Simulation summary

crystal, case, theory, nickel–carbon distance for the bond that the reaction cleaves [Å], Mayer bond order for the nickel–carbon bond that undergoes cleavage in the reaction, hydrogen–silicon distance for the bond that the reaction cleaves [Å], Mayer bond order for the hydrogen–silicon bond that undergoes cleavage in the reaction, r_Ni–Si (bond formed during the reaction) [Å], MBO of the Ni–Si bond that forms in the reaction
the product complex of the gas-phase silylation Ni(EtCp)2 + SiH4 → Ni(EtCp)(SiH3) + EtCpH, triplet; EtCpH: 1-ethylcyclopentadiene, ωB97X-D3(BJ), 2.43, 0.45, 2.65, 0.00, 2.34, 0.91